* Ta in Im-3m, Hf randomly substituted for Ta, concentration of 3.0 per 100 host sites: PBEsol root-mean-square displacement of the atoms from their lattice sites 0.03 Å, largest principal strain against the perfect crystal at equal volume (in any cell, uncertain by up to 2 points) 0.4 %
* AlNi3 in Pm-3m, Ni randomly substituted for Al, defect concentration 12% on the Al sublattice, 2.9 per 100 sites overall, FM starting configuration: PBEsol root-mean-square displacement of the atoms from their lattice sites 0.02 Å, largest principal strain against the perfect crystal at equal volume (in any cell, uncertain by up to 2 points) 0.2 %
* CoSi2 in Fm-3m, C atoms randomly occupying interstitial sites, 12.1 per 100 lattice sites, begun near sites of Co, with those atoms pushed between the sites instead: PBEsol (remark: the lattice partly rebuilt itself on relaxing; a cell changed shape, which a film might not allow; not fully relaxed; cells with the interstitials begun elsewhere end lower) root-mean-square displacement of the atoms from their lattice sites 0.98 Å, largest principal strain against the perfect crystal at equal volume (in any cell, uncertain by up to 2 points) 3.6 %, mean number of Si neighbors of an interstitial 4.2, mean number of Co neighbors of an interstitial 0.1
* Al2Cu in I4/mcm, Ni randomly substituted for Cu, Cu-site fraction 74%, overall site fraction 24.8/100: PBEsol root-mean-square displacement of the atoms from their lattice sites 0.06 Å, largest principal strain against the perfect crystal at equal volume (in any cell, uncertain by up to 2 points) 0.9 %
* ScAl3 in Pm-3m, Ag randomly substituted for Al, Al-site fraction 4%, overall site fraction 2.9/100: PBEsol root-mean-square displacement of the atoms from their lattice sites 0.03 Å, largest principal strain against the perfect crystal at equal volume (in any cell, uncertain by up to 2 points) 0.2 %
* Cu in Fm-3m, Ru randomly substituted for Cu, concentration of 12.0 per 100 host sites: PBEsol root-mean-square displacement of the atoms from their lattice sites 0.05 Å, largest principal strain against the perfect crystal at equal volume (in any cell, uncertain by up to 2 points) 0.5 %
* Ir in Fm-3m, randomly placed Nb atoms on Ir sites, 12.0 per 100 lattice sites: PBEsol root-mean-square displacement of the atoms from their lattice sites 0.05 Å, largest principal strain against the perfect crystal at equal volume (in any cell, uncertain by up to 2 points) 0.1 %
* Mo in Im-3m, randomly placed Ge atoms on Mo sites, 3.0 per 100 lattice sites: PBEsol root-mean-square displacement of the atoms from their lattice sites 0.02 Å, largest principal strain against the perfect crystal at equal volume (in any cell, uncertain by up to 2 points) 0.1 %